First-principles data

Crystal & Symmetry & Case & Method & Quadrupole coupling eQVzz/h of ¹⁴N [MHz] & Net spin on the atom (in its Voronoi cell) [electrons] \\
\hline
IGZO & P2/m & Al–N complex (Al$_{\mathrm{Ga}}$–N$_{\mathrm{O}}$), Ga and Zn ordered in rows, charge +2, spin 1/2, on the O site with 2 Ga and 2 Zn at a mean 1.99 Å, about Cs symmetry, nucleus: N with 1 O at 1.37 Å, 1 Al at 1.85 Å and 2 Zn at 2.11 to 2.12 Å, part of the defect and with the most spin & r2SCAN on HSE06 geometries & -6.40 & 0.503 \\